| Formula | Space group | Functional | Result | measured |
|---|---|---|---|---|
| BeHgGe2As4 | I-4, tetragonal | DFT (r2SCAN) | lattice thermal conductivity κ_a at 300 K from r2SCAN BTE calculations 6.92 W m⁻¹ K⁻¹; lattice thermal conductivity along the b axis at 300 K (BTE, r2SCAN) 6.92 W m⁻¹ K⁻¹; κ_L along c at 300 K (r2SCAN-BTE) 5.38 W m⁻¹ K⁻¹; MFP below which phonons contribute 50% of κ_lat at 300 K (r²SCAN, BTE) 138.1 nm; isotope-pure κ_ph at T = 300 K, averaged over directions (BTE, r2SCAN) 6.54 W m⁻¹ K⁻¹; relative weight of four-phonon processes in the scattering of heat-conducting phonons at 300 K (r2SCAN Boltzmann transport) 14.8 % | - |
| DyScS3 | Pnma | DFT (r2SCAN) | lattice thermal conductivity κ_a at 300 K from r2SCAN BTE calculations 2.26 W m⁻¹ K⁻¹; lattice thermal conductivity along the b axis at 300 K (BTE, r2SCAN) 2.19 W m⁻¹ K⁻¹; κ_L along c at 300 K (r2SCAN-BTE) 1.97 W m⁻¹ K⁻¹; MFP below which phonons contribute 50% of κ_lat at 300 K (r²SCAN, BTE) 13.2 nm; isotope-pure κ_ph at T = 300 K, averaged over directions (BTE, r2SCAN) 2.16 W m⁻¹ K⁻¹; four-phonon contribution to the total scattering rate of heat-carrying phonons at 300 K (r2SCAN) 14.41 % | - |
| InAlSb2 | P-4m2 | DFT (r2SCAN) | lattice thermal conductivity κ_a at 300 K from r2SCAN BTE calculations 18.45 W m⁻¹ K⁻¹; lattice thermal conductivity along the b axis at 300 K (BTE, r2SCAN) 18.45 W m⁻¹ K⁻¹; κ_L along c at 300 K (r2SCAN-BTE) 14.25 W m⁻¹ K⁻¹; MFP below which phonons contribute 50% of κ_lat at 300 K (r²SCAN, BTE) 227.2 nm; isotope-pure κ_ph at T = 300 K, averaged over directions (BTE, r2SCAN) 17.19 W m⁻¹ K⁻¹; relative weight of four-phonon processes in the scattering of heat-conducting phonons at 300 K (r2SCAN Boltzmann transport) 15.8 % | - |
| Cd5SeS4 | R3m, rhombohedral | DFT (r2SCAN) | lattice thermal conductivity κ_a at 300 K from r2SCAN BTE calculations 8.48 W m⁻¹ K⁻¹; lattice thermal conductivity along the b axis at 300 K (BTE, r2SCAN) 8.48 W m⁻¹ K⁻¹; κ_L along c at 300 K (r2SCAN-BTE) 7.33 W m⁻¹ K⁻¹; MFP below which phonons contribute 50% of κ_lat at 300 K (r²SCAN, BTE) 133.0 nm; isotope-pure κ_ph at T = 300 K, averaged over directions (BTE, r2SCAN) 8.35 W m⁻¹ K⁻¹; relative weight of four-phonon processes in the scattering of heat-conducting phonons at 300 K (r2SCAN Boltzmann transport) 31.9 % | - |
| ilmenite-type zinc metagermanate | R-3, rhombohedral | DFT (r2SCAN) | lattice thermal conductivity κ_a at 300 K from r2SCAN BTE calculations 10.66 W m⁻¹ K⁻¹; lattice thermal conductivity along the b axis at 300 K (BTE, r2SCAN) 10.66 W m⁻¹ K⁻¹; κ_L along c at 300 K (r2SCAN-BTE) 7.15 W m⁻¹ K⁻¹; MFP below which phonons contribute 50% of κ_lat at 300 K (r²SCAN, BTE) 43.8 nm; isotope-pure κ_ph at T = 300 K, averaged over directions (BTE, r2SCAN) 9.66 W m⁻¹ K⁻¹; relative weight of four-phonon processes in the scattering of heat-conducting phonons at 300 K (r2SCAN Boltzmann transport) 10.4 % | - |
| β-NaFeO2-type magnesium tin nitride | - | DFT (r2SCAN) | lattice thermal conductivity κ_a at 300 K from r2SCAN BTE calculations 43.67 W m⁻¹ K⁻¹; lattice thermal conductivity along the b axis at 300 K (BTE, r2SCAN) 43.35 W m⁻¹ K⁻¹; κ_L along c at 300 K (r2SCAN-BTE) 47.83 W m⁻¹ K⁻¹; MFP below which phonons contribute 50% of κ_lat at 300 K (r²SCAN, BTE) 395.7 nm; isotope-pure κ_ph at T = 300 K, averaged over directions (BTE, r2SCAN) 49.69 W m⁻¹ K⁻¹; relative weight of four-phonon processes in the scattering of heat-conducting phonons at 300 K (r2SCAN Boltzmann transport) 2.5 % | - |
| indium disilicate | P21/c, monoclinic | DFT (r2SCAN) | lattice thermal conductivity κ_a at 300 K from r2SCAN BTE calculations 7.52 W m⁻¹ K⁻¹; lattice thermal conductivity along the b axis at 300 K (BTE, r2SCAN) 6.24 W m⁻¹ K⁻¹; κ_L along c at 300 K (r2SCAN-BTE) 6.51 W m⁻¹ K⁻¹; MFP below which phonons contribute 50% of κ_lat at 300 K (r²SCAN, BTE) 48.7 nm; isotope-pure κ_ph at T = 300 K, averaged over directions (BTE, r2SCAN) 6.84 W m⁻¹ K⁻¹; relative weight of four-phonon processes in the scattering of heat-conducting phonons at 300 K (r2SCAN Boltzmann transport) 7.4 % | - |
| Sr2OsH6 | Fm-3m | DFT (r2SCAN) | lattice thermal conductivity κ_a at 300 K from r2SCAN BTE calculations 13.80 W m⁻¹ K⁻¹; lattice thermal conductivity along the b axis at 300 K (BTE, r2SCAN) 13.80 W m⁻¹ K⁻¹; κ_L along c at 300 K (r2SCAN-BTE) 13.80 W m⁻¹ K⁻¹; MFP below which phonons contribute 50% of κ_lat at 300 K (r²SCAN, BTE) 48.6 nm; isotope-pure κ_ph at T = 300 K, averaged over directions (BTE, r2SCAN) 14.09 W m⁻¹ K⁻¹; relative weight of four-phonon processes in the scattering of heat-conducting phonons at 300 K (r2SCAN Boltzmann transport) 15.0 % | - |
| BaMg2P2 | P-3m1, trigonal | DFT (r2SCAN) | lattice thermal conductivity κ_a at 300 K from r2SCAN BTE calculations 7.11 W m⁻¹ K⁻¹; lattice thermal conductivity along the b axis at 300 K (BTE, r2SCAN) 7.11 W m⁻¹ K⁻¹; κ_L along c at 300 K (r2SCAN-BTE) 5.19 W m⁻¹ K⁻¹; MFP below which phonons contribute 50% of κ_lat at 300 K (r²SCAN, BTE) 50.3 nm; isotope-pure κ_ph at T = 300 K, averaged over directions (BTE, r2SCAN) 6.57 W m⁻¹ K⁻¹; relative weight of four-phonon processes in the scattering of heat-conducting phonons at 300 K (r2SCAN Boltzmann transport) 4.0 % | - |
| CaLu2O4 | Pnma, orthorhombic | DFT (r2SCAN) | lattice thermal conductivity κ_a at 300 K from r2SCAN BTE calculations 2.02 W m⁻¹ K⁻¹; lattice thermal conductivity along the b axis at 300 K (BTE, r2SCAN) 5.18 W m⁻¹ K⁻¹; κ_L along c at 300 K (r2SCAN-BTE) 2.05 W m⁻¹ K⁻¹; MFP below which phonons contribute 50% of κ_lat at 300 K (r²SCAN, BTE) 14.9 nm; isotope-pure κ_ph at T = 300 K, averaged over directions (BTE, r2SCAN) 3.09 W m⁻¹ K⁻¹; relative weight of four-phonon processes in the scattering of heat-conducting phonons at 300 K (r2SCAN Boltzmann transport) 13.6 % | - |
| Mg2ZnTe3 | Cc, monoclinic | r2SCAN+rVV10 | lattice thermal conductivity κ_a at 300 K from r2SCAN BTE calculations 10.41 W m⁻¹ K⁻¹; lattice thermal conductivity along the b axis at 300 K (BTE, r2SCAN) 9.45 W m⁻¹ K⁻¹; κ_L along c at 300 K (r2SCAN-BTE) 10.37 W m⁻¹ K⁻¹; MFP below which phonons contribute 50% of κ_lat at 300 K (r²SCAN, BTE) 249.1 nm; isotope-pure κ_ph at T = 300 K, averaged over directions (BTE, r2SCAN) 10.27 W m⁻¹ K⁻¹; relative weight of four-phonon processes in the scattering of heat-conducting phonons at 300 K (r2SCAN Boltzmann transport) 18.0 % | - |
| rock-salt gallium nitride | Fm-3m, cubic | DFT (r2SCAN) | lattice thermal conductivity κ_a at 300 K from r2SCAN BTE calculations 10.84 W m⁻¹ K⁻¹; lattice thermal conductivity along the b axis at 300 K (BTE, r2SCAN) 10.84 W m⁻¹ K⁻¹; κ_L along c at 300 K (r2SCAN-BTE) 10.84 W m⁻¹ K⁻¹; MFP below which phonons contribute 50% of κ_lat at 300 K (r²SCAN, BTE) 21.3 nm; isotope-pure κ_ph at T = 300 K, averaged over directions (BTE, r2SCAN) 10.90 W m⁻¹ K⁻¹; relative weight of four-phonon processes in the scattering of heat-conducting phonons at 300 K (r2SCAN Boltzmann transport) 10.6 % | GaN (P63mc): thermal conductivity = 2 W/(cm K) (single crystal, 1e+18 carriers per cm³, in the basal plane, 298 K, n-type, laser flash), thermal conductivity = 2 W/(cm K) (single crystal, 1e+18 carriers per cm³, along c, 298 K, n-type, laser flash) |
| TaSbO4 | P-1, triclinic | DFT (r2SCAN) | lattice thermal conductivity κ_a at 300 K from r2SCAN BTE calculations 2.00 W m⁻¹ K⁻¹; lattice thermal conductivity along the b axis at 300 K (BTE, r2SCAN) 2.19 W m⁻¹ K⁻¹; κ_L along c at 300 K (r2SCAN-BTE) 1.86 W m⁻¹ K⁻¹; MFP below which phonons contribute 50% of κ_lat at 300 K (r²SCAN, BTE) 19.2 nm; isotope-pure κ_ph at T = 300 K, averaged over directions (BTE, r2SCAN) 2.04 W m⁻¹ K⁻¹; relative weight of four-phonon processes in the scattering of heat-conducting phonons at 300 K (r2SCAN Boltzmann transport) 15.9 % | - |
| Li2CuSb | F-43m, cubic | r2SCAN+rVV10 | lattice thermal conductivity κ_a at 300 K from r2SCAN BTE calculations 4.44 W m⁻¹ K⁻¹; lattice thermal conductivity along the b axis at 300 K (BTE, r2SCAN) 4.44 W m⁻¹ K⁻¹; κ_L along c at 300 K (r2SCAN-BTE) 4.44 W m⁻¹ K⁻¹; MFP below which phonons contribute 50% of κ_lat at 300 K (r²SCAN, BTE) 12.5 nm; isotope-pure κ_ph at T = 300 K, averaged over directions (BTE, r2SCAN) 4.49 W m⁻¹ K⁻¹; relative weight of four-phonon processes in the scattering of heat-conducting phonons at 300 K (r2SCAN Boltzmann transport) 25.1 % | - |
| SrTiGeO5 | P21/c, monoclinic | DFT (r2SCAN) | lattice thermal conductivity κ_a at 300 K from r2SCAN BTE calculations 4.45 W m⁻¹ K⁻¹; lattice thermal conductivity along the b axis at 300 K (BTE, r2SCAN) 3.73 W m⁻¹ K⁻¹; κ_L along c at 300 K (r2SCAN-BTE) 3.27 W m⁻¹ K⁻¹; MFP below which phonons contribute 50% of κ_lat at 300 K (r²SCAN, BTE) 15.8 nm; isotope-pure κ_ph at T = 300 K, averaged over directions (BTE, r2SCAN) 4.00 W m⁻¹ K⁻¹; relative weight of four-phonon processes in the scattering of heat-conducting phonons at 300 K (r2SCAN Boltzmann transport) 6.9 % | - |
| BiRhSe | P213, cubic | DFT (r2SCAN) | lattice thermal conductivity κ_a at 300 K from r2SCAN BTE calculations 10.44 W m⁻¹ K⁻¹; lattice thermal conductivity along the b axis at 300 K (BTE, r2SCAN) 10.44 W m⁻¹ K⁻¹; κ_L along c at 300 K (r2SCAN-BTE) 10.44 W m⁻¹ K⁻¹; MFP below which phonons contribute 50% of κ_lat at 300 K (r²SCAN, BTE) 101.3 nm; isotope-pure κ_ph at T = 300 K, averaged over directions (BTE, r2SCAN) 10.60 W m⁻¹ K⁻¹; relative weight of four-phonon processes in the scattering of heat-conducting phonons at 300 K (r2SCAN Boltzmann transport) 3.3 % | - |